DFT results

r2SCAN meta-GGA gives a neutral Cu vacancy (next to 2 Cu, 4 Pt and 6 Zn) in Pt2Cu3Zn3 (Pmmm) (32-atom cell) a DOS within ~0.4 eV of E$_{F}$ of 0.284 states/eV per atom.

HSE06 hybrid DFT gives a neutral Ca-on-Pt antisite (4-fold site) in tetragonal Ca$_{2}$RhPt$_{3}$Si$_{4}$ (No. 115) (simulation box of 40 atoms) a DOS within ~0.4 eV of E$_{F}$ of 0.329 states/eV per atom.

HSE06 hybrid DFT predicts that a neutral Ti vacancy in tetragonal Zr$_{2}$TiC$_{3}$ (No. 139) (simulation box of 30 atoms) has a DOS within ~0.4 eV of E$_{F}$ of 0.235 states/eV per atom.

HSE06 hybrid DFT predicts that a neutral Al-on-Co antisite (site 1 of 2) in orthorhombic Ru$_{2}$Co$_{3}$NiAl$_{6}$ (No. 47) (simulation box of 24 atoms) has a DOS within ~0.4 eV of E$_{F}$ of 0.194 states/eV per atom, a spin polarization near the Fermi level of 12.07 %, a total magnetic moment per cell of 3.85 μ_B and a largest atomic spin magnetic moment of 1.457 μ_B.

DFT (PBEsol) predicts that LaAu4AgGa2 (R-3m) (remark: doubtful) has a DOS within ~0.4 eV of E$_{F}$ of 0.356 states/eV per atom.

DFT (PBEsol) predicts that tetragonal Pd$_{15}$PtGe$_{8}$Si$_{8}$ (No. 107) has a DOS within ~0.4 eV of E$_{F}$ of 0.270 states/eV per atom.

r2SCAN meta-GGA gives a Si dopant on a Ga site in tetragonal InGaS$_{2}$ (No. 140) (substitution level 1/8) a DOS within ~0.4 eV of E$_{F}$ of 0.048 states/eV per atom.

HISS gives a neutral C interstitial in tetragonal Nb$_{5}$Mo$_{3}$ (No. 123) (simulation box of 32 atoms) a DOS within ~0.4 eV of E$_{F}$ of 0.675 states/eV per atom.

r2SCAN meta-GGA predicts that a neutral Pd vacancy in hexagonal CaPd$_{2}$Sn (No. 194) (simulation box of 32 atoms) has a DOS within ~0.4 eV of E$_{F}$ of 0.482 states/eV per atom.

DFT (PBEsol) predicts that Cu substituting for Ni (16-fold site) in TaNi5 (F-43m) (1 in 20) has a DOS within ~0.4 eV of E$_{F}$ of 0.803 states/eV per atom.

DFT (PBEsol) gives a neutral Yb-on-Ir antisite in cubic Laves phase YbIr$_{2}$ (simulation box of 24 atoms) a DOS within ~0.4 eV of E$_{F}$ of 0.698 states/eV per atom.

DFT (PBEsol) gives Cu substituting for Pt in VWRhPt (Pmmm) (1 in 8) a DOS within ~0.4 eV of E$_{F}$ of 0.670 states/eV per atom.

DFT-LDA gives a Sb dopant on a Si site (4-fold site) in monoclinic Zr$_{2}$NiSi$_{2}$ (No. 12) (substitution level 1/12) a DOS within ~0.4 eV of E$_{F}$ of 0.561 states/eV per atom.

DFT (PBEsol) predicts that RhPd7 (Fm-3m) has a DOS within ~0.4 eV of E$_{F}$ of 1.692 states/eV per atom.

HISS predicts that a Rh dopant on an Ir site in tetragonal MgIrZn$_{2}$ (No. 139) (substitution level 1/9) has a DOS within ~0.4 eV of E$_{F}$ of 0.271 states/eV per atom.

r²SCAN+SOC predicts that a La dopant on a Sc site in hexagonal ScHfPd$_{6}$ (No. 194) (substitution level 1/4) has a DOS within ~0.4 eV of E$_{F}$ of 0.360 states/eV per atom.